r²SCAN+rVV10 predicts that the reaction Ru(tmm)(CO)3 → C7H5O3Ru* + H* (by C-H scission; Ru(tmm)(CO)3 = tricarbonyl(trimethylenemethane)ruthenium) at a full inhibitor layer of butyltrihydroxysilane (bound by Si(nBu)(OH)3 → SiC4H11O3* + ½ H2; 5.1 per nm²), less one molecule per cell, on bare Ru(0001) slab (slab cell with a surface area of 1.57 nm²) (remark: an unconfirmed saddle; the reference layer relaxed to a lower form) has a q_Bader of the reacting Ru atom at the transition state of 0.11 e, a q_Bader of the reacting C atom at the transition state of -0.38 e and a q_Bader of the reacting H atom at the transition state of -0.02 e.